Calculated properties

Task: estimate the MACE-MPA-0 (machine-learned potential) result for PbSiO3 (space group Pm-3m).
Answer: arithmetic mean of the Voigt and Reuss shear moduli 69.78 GPa, Young's modulus E in the Hill approximation 180.8 GPa, elastic modulus C11 167.8 GPa, elastic modulus C12 137.6 GPa, elastic modulus C44 167.1 GPa and Poisson's ratio (Hill) 0.296
In the lab, PbSiO3 (amorphous) shows a Young's modulus of 44.08 GPa.

Task: estimate the GGA-PBEsol result for Cu2ZnSiSe2Te2 (space group C2).
Answer: arithmetic mean of the Voigt and Reuss shear moduli 28.07 GPa, Young's modulus E in the Hill approximation 73.68 GPa and Poisson's ratio (Hill) 0.312

Q: What does SevenNet-0 (machine-learned potential) give for Sc2Cu5NiGe (space group Cm)?
A: The arithmetic mean of the Voigt and Reuss shear moduli is 27.76 GPa, the Young's modulus E in the Hill approximation is 76.80 GPa, the largest normal-mode wavenumber at the simulation cell's Brillouin-zone center is 314.1 cm-1, the Sc2Ni6Ge–Sc2Cu6Ge mixing energy (C2/m endmembers as reference) is -11.75 meV per atom, the Poisson's ratio (Hill) is 0.383 and the polycrystalline P-wave velocity is 4.604 km s⁻¹.

Q: What does SevenNet-l3i5 (machine-learned potential) give for Hg3S2Se (space group Cc)?
A: The arithmetic mean of the Voigt and Reuss shear moduli is 13.28 GPa, the Young's modulus E in the Hill approximation is 36.42 GPa, the Poisson's ratio (Hill) is 0.371, the polycrystalline P-wave velocity is 2.980 km s⁻¹, the polycrystalline transverse sound velocity is 1.350 km s⁻¹ and the Debye characteristic temperature from elastic data is 148.7 K.

Task: estimate the PET-OMAD-S (machine-learned potential) result for Zn3CuS4 (space group P-43m).
Answer: arithmetic mean of the Voigt and Reuss shear moduli 23.64 GPa, Young's modulus E in the Hill approximation 64.38 GPa, ZnS–CuS mixing energy (F-43m endmembers as reference) 54.13 meV per atom, Poisson's ratio (Hill) 0.362, polycrystalline P-wave velocity 5.023 km s⁻¹ and polycrystalline transverse sound velocity 2.338 km s⁻¹

Q: What does SevenNet-l3i5 (machine-learned potential) give for MgFeNi2C (space group P4/mmm)?
A: The arithmetic mean of the Voigt and Reuss shear moduli is 57.39 GPa, the Young's modulus E in the Hill approximation is 152.6 GPa, the elastic modulus C11 is 271.1 GPa, the elastic modulus C12 is 57.39 GPa, the elastic modulus C13 is 88.55 GPa and the elastic modulus C33 is 352.0 GPa.

Task: estimate the PET-MAD-S 1.6 (machine-learned potential) result for CdSnBiSb (space group I212121).
Answer: arithmetic mean of the Voigt and Reuss shear moduli 16.88 GPa, Young's modulus E in the Hill approximation 44.29 GPa, largest normal-mode wavenumber at the simulation cell's Brillouin-zone center 174.2 cm-1, CdSnBi2–CdSnSb2 mixing energy (I-42d endmembers as reference) 2.349 meV per atom, Poisson's ratio (Hill) 0.311 and polycrystalline P-wave velocity 3.105 km s⁻¹

Q: What does GGA-PBEsol give for K5AuI4 (space group I4/mmm)?
A: The arithmetic mean of the Voigt and Reuss shear moduli is 5.97 GPa, the Young's modulus E in the Hill approximation is 15.39 GPa, the elastic modulus C11 is 19.95 GPa, the elastic modulus C12 is 13.36 GPa and the elastic modulus C13 is 3.32 GPa.

Task: estimate the MACE-MPA-0+D3(BJ) (machine-learned potential) result for ordered WS1.5Se0.5 (space group P2/m).
Answer: arithmetic mean of the Voigt and Reuss shear moduli 37.83 GPa, Young's modulus E in the Hill approximation 95.06 GPa and Poisson's ratio (Hill) 0.257

Task: estimate the SevenNet-0 (machine-learned potential) result for SrMg2P2O8 (space group P-3).
Answer: arithmetic mean of the Voigt and Reuss shear moduli 27.13 GPa, Young's modulus E in the Hill approximation 72.43 GPa, elastic modulus C11 115.1 GPa, elastic modulus C12 54.55 GPa, elastic modulus C13 52.86 GPa and elastic modulus C33 107.0 GPa

Q: What does GGA-PBEsol give for Ba4AgAuO4F2 (space group C2/m)?
A: The arithmetic mean of the Voigt and Reuss shear moduli is 11.95 GPa, the Young's modulus E in the Hill approximation is 33.18 GPa, the largest normal-mode wavenumber at the simulation cell's Brillouin-zone center is 588.4 cm-1, the Ba2AuO2F–Ba2AgO2F mixing energy (R-3m endmembers as reference) is 0.154 meV per atom, the Poisson's ratio (Hill) is 0.388 and the polycrystalline P-wave velocity is 3.290 km s⁻¹.

Task: estimate the EAM (force field) result for Ti2MoCu (space group Fm-3m).
Answer: arithmetic mean of the Voigt and Reuss shear moduli 48.90 GPa, Young's modulus E in the Hill approximation 129.8 GPa, elastic modulus C11 157.9 GPa, elastic modulus C12 108.2 GPa, elastic modulus C44 76.75 GPa and Poisson's ratio (Hill) 0.327

Task: estimate the GGA-PBEsol result for PbBiO2F (space group P21/m).
Answer: arithmetic mean of the Voigt and Reuss shear moduli 17.19 GPa, Young's modulus E in the Hill approximation 46.65 GPa, Poisson's ratio (Hill) 0.356, polycrystalline P-wave velocity 3.000 km s⁻¹ and polycrystalline transverse sound velocity 1.417 km s⁻¹

Q: What does SevenNet-l3i5 (machine-learned potential) give for LaNb2O6 (space group C2/m)?
A: The arithmetic mean of the Voigt and Reuss shear moduli is 45.22 GPa, the Young's modulus E in the Hill approximation is 120.7 GPa, the Poisson's ratio (Hill) is 0.334, the polycrystalline P-wave velocity is 5.867 km s⁻¹, the polycrystalline transverse sound velocity is 2.928 km s⁻¹ and the Debye characteristic temperature from elastic data is 399.1 K.

Q: What does GGA-PBEsol give for FrAu3Se2 (space group C2/m)?
A: The arithmetic mean of the Voigt and Reuss shear moduli is 5.77 GPa, the Young's modulus E in the Hill approximation is 15.01 GPa, the Poisson's ratio (Hill) is 0.300, the polycrystalline P-wave velocity is 1.507 km s⁻¹, the polycrystalline transverse sound velocity is 0.806 km s⁻¹ and the Debye characteristic temperature from elastic data is 86.00 K.

Q: What does MACE-MPA-0 (machine-learned potential) give for HfAg8 (space group I4/mmm)?
A: The arithmetic mean of the Voigt and Reuss shear moduli is 26.52 GPa, the Young's modulus E in the Hill approximation is 72.42 GPa, the elastic modulus C11 is 128.2 GPa, the elastic modulus C12 is 56.94 GPa, the elastic modulus C13 is 83.02 GPa and the elastic modulus C33 is 105.5 GPa.

Task: estimate the rVV10 result for tetragonal antiperovskite Li2HOCl.
Answer: arithmetic mean of the Voigt and Reuss shear moduli 14.40 GPa, Young's modulus E in the Hill approximation 37.19 GPa, elastic modulus C11 58.56 GPa, elastic modulus C12 47.05 GPa and elastic modulus C13 22.22 GPa

Q: What does MACE-MPA-0 (machine-learned potential) give for ZnCd3O8 (space group R-3)?
A: The arithmetic mean of the Voigt and Reuss shear moduli is 36.45 GPa, the Young's modulus E in the Hill approximation is 99.30 GPa, the largest normal-mode wavenumber at the simulation cell's Brillouin-zone center is 758.0 cm-1, the ZnO2–CdO2 mixing energy (Pa-3 endmembers as reference) is 15.99 meV per atom, the Poisson's ratio (Hill) is 0.362 and the polycrystalline P-wave velocity is 5.299 km s⁻¹.

Task: estimate the EAM (force field) result for Fe3Pt4Ni2 (space group C2/m).
Answer: arithmetic mean of the Voigt and Reuss shear moduli 36.30 GPa, Young's modulus E in the Hill approximation 102.1 GPa, Poisson's ratio (Hill) 0.407, polycrystalline P-wave velocity 3.820 km s⁻¹, polycrystalline transverse sound velocity 1.515 km s⁻¹ and Debye characteristic temperature from elastic data 220.7 K

Task: estimate the PET-OMAD-S+D3(BJ) (machine-learned potential) result for CaCdI4 (space group C2/m).
Answer: arithmetic mean of the Voigt and Reuss shear moduli 9.84 GPa, Young's modulus E in the Hill approximation 25.39 GPa and Poisson's ratio (Hill) 0.290

Q: What does GGA-PBEsol give for C16N8H48BrCl3 (space group P1) (remark: doubtful: the cell isn't fully relaxed)?
A: The arithmetic mean of the Voigt and Reuss shear moduli is 5.23 GPa, the Young's modulus E in the Hill approximation is 13.39 GPa, the largest normal-mode wavenumber at the simulation cell's Brillouin-zone center is 3223 cm-1, the C4N2H12Br–C4N2H12Cl mixing energy (P21/c endmembers as reference) is 0.186 meV per atom, the Poisson's ratio (Hill) is 0.279 and the polycrystalline P-wave velocity is 3.546 km s⁻¹.

Task: estimate the MACE-MPA-0 (machine-learned potential) result for SrPd4Ag (space group F-43m).
Answer: arithmetic mean of the Voigt and Reuss shear moduli 30.06 GPa, Young's modulus E in the Hill approximation 80.41 GPa, elastic modulus C11 114.3 GPa, elastic modulus C12 66.35 GPa, elastic modulus C44 34.97 GPa and Poisson's ratio (Hill) 0.337

Q: What does PET-MAD-S 1.6+D3(BJ) (machine-learned potential) give for CaYIr (space group F-43m)?
A: The arithmetic mean of the Voigt and Reuss shear moduli is 10.79 GPa, the Young's modulus E in the Hill approximation is 30.74 GPa, the elastic modulus C11 is 136.8 GPa, the elastic modulus C12 is 32.89 GPa, the elastic modulus C44 is 0.36 GPa and the Poisson's ratio (Hill) is 0.424.

Q: What does GGA-PBEsol give for InAl2B2As5 (space group R3m)?
A: The arithmetic mean of the Voigt and Reuss shear moduli is 43.89 GPa, the Young's modulus E in the Hill approximation is 111.1 GPa, the elastic modulus C11 is 132.7 GPa, the elastic modulus C12 is 42.79 GPa, the elastic modulus C13 is 43.16 GPa and the elastic modulus C33 is 199.2 GPa.